Simulation summary

Task: estimate the r2SCAN+SOC result for mobile electrons in cubic PtIn$_6$Ga$_2$O$_8$ (Fm-3m) (remark: The undoped crystal's own electrons and holes change the coefficient by 10 μV/K or more up to 10¹⁸ per cm³ at 900 K, and the second set's often at heavier doping and lower temperature too. Those values hang on the gap, and on giving electrons and holes the same relaxation time. r2SCAN usually makes a gap too narrow. HSE06 gives these bands a gap of 1.47 eV).
Answer: max. power factor/τ (T = 300 K) 1.4 ×10¹⁰ W/(m K² s), max. power factor/τ (T = 600 K) 3.9 ×10¹⁰ W/(m K² s) and max. power factor/τ (T = 900 K) 7.2 ×10¹⁰ W/(m K² s)

Q: What does r2SCAN+rVV10 and r2SCAN give for tetragonal Ba$_4$PdP$_2$ (I-42d)?
A: The conduction-band Fröhlich electron–phonon coupling constant is 0.994, the polaron binding energy for electrons is 23 meV, the e⁻ polaron eff. mass is 0.44 m₀, the hole Fröhlich coupling constant is 0.803, the polaron binding energy E$_p$ (holes) is 19 meV and the hole-polaron mass m$_{pol}$ is 0.33 m₀.